Computed values

LiNbO3-type zinc metastannate by HSE06 hybrid DFT -> calculated direct gap E_g^dir 3.20 eV, calculated fundamental gap including spin–orbit effects 3.19 eV, mass density 6.87 g cm⁻³, energy relative to competing phases 42 meV atom⁻¹; vs experiment: band gap 3.4 eV
LiSrCaMg2AlN4 in P21/m by HSE06 hybrid DFT -> calculated direct gap E_g^dir 3.54 eV
strontium metatantalate in P-31m, No. 162 by HSE06 hybrid DFT -> calculated direct gap E_g^dir 6.10 eV, mass density 6.95 g cm⁻³, energy relative to competing phases 16 meV atom⁻¹; vs experiment: SrTa2O6 (orthorhombic, Pnma): band gap 4.4 eV
Bi2F4O in Cmcm, No. 63 by r2SCAN meta-GGA -> calculated direct gap E_g^dir 3.63 eV, calculated fundamental gap including spin–orbit effects 2.72 eV
BaPbSeBrF in P4/nmm by optB86b-vdW -> calculated direct gap E_g^dir 1.19 eV
LiO2Ta in P6_3/mmc, No. 194 by HSE06 hybrid DFT -> calculated direct gap E_g^dir 2.84 eV, calculated fundamental gap including spin–orbit effects 2.61 eV
AlCl4In in I4_1/a, No. 88 by HSE06 hybrid DFT -> calculated direct gap E_g^dir 4.98 eV, calculated fundamental gap including spin–orbit effects 4.87 eV
Cs3AsO3 in P213 by HSE06 hybrid DFT -> calculated direct gap E_g^dir 4.52 eV
gallium monoiodide in Cmcm, No. 63 by HSE06+D3 -> calculated direct gap E_g^dir 1.74 eV, calculated fundamental gap including spin–orbit effects 1.64 eV, mass density 5.55 g cm⁻³, energy relative to competing phases 45 meV atom⁻¹
SrSi4O9 in P321 by HSE06 hybrid DFT -> calculated direct gap E_g^dir 6.62 eV
SiTe2 in I41/a by HSE06 hybrid DFT -> calculated direct gap E_g^dir 1.89 eV
Hf3TeSe5 in P31m by HSE06 hybrid DFT -> calculated direct gap E_g^dir 1.82 eV, calculated fundamental gap including spin–orbit effects 0.69 eV
antiferroelectric potassium cyanide by HSE06 hybrid DFT -> calculated direct gap E_g^dir 7.14 eV
Cd7Sb2Te4 in C2/c by r2SCAN+rVV10 -> calculated direct gap E_g^dir 0.65 eV
B1 barium telluride by HSE06 hybrid DFT -> calculated direct gap E_g^dir 2.74 eV, mass density 5.03 g cm⁻³; vs experiment: density 5.13 g/cm³ (298 K)
HMg8N6Na2P8RbTh6 in P3m1, No. 156 by HSE06 hybrid DFT -> calculated direct gap E_g^dir 0.78 eV